Crystal; System; Method; Remark; Result
Mo_Al at the CSL interface between NiAl(110) and wurtzite AlN(000-1) with N termination of the AlN; substituting on the most open Al site, one solute atom per 0.93 nm², matched at 8:11 surface cells, rotated by 12.4°, AlN strained by 3.7% and -2.7%; r2SCAN; "not checked against measurements; an idealized interface, with no sites tried inside the AlN"; ΔE_seg from a substitutional site in bulk NiAl (negative = attractive) 0.16 eV
Mn_Al at the CSL interface between NiAl(110) and bilayer graphene; solute replacing Al at its most open site, area per solute 1.04 nm², 9:20 surface unit-cell matching, misorientation 30°, graphene ε = 0.8% / -1.2%; r2SCAN+rVV10; "not checked against measurements; an idealized interface, with no sites tried inside the graphene"; ΔE_seg from a substitutional site in bulk NiAl (negative = attractive) 0.06 eV
Ru substituting for Al at the Σ7 (321)[-111] symmetric tilt grain boundary in CsCl-type NiAl; one solute atom per 0.92 nm²; r2SCAN; not checked against measurements; lowest segregation energy, referenced to a substitutional site in bulk NiAl (negative values favour segregation) -0.62 eV
Cu substituting for Al at the coincidence interface of NiAl(110) with Si-terminated 3C-SiC(111); one solute atom per 1.16 nm², matched at 10:14 surface cells, rotated by 10.9°, SiC strained by 1.4% and -0.6%; r2SCAN; "not checked against measurements; an idealized interface, with no sites tried inside the SiC"; lowest segregation energy, referenced to a substitutional site in bulk NiAl (negative values favour segregation) -0.29 eV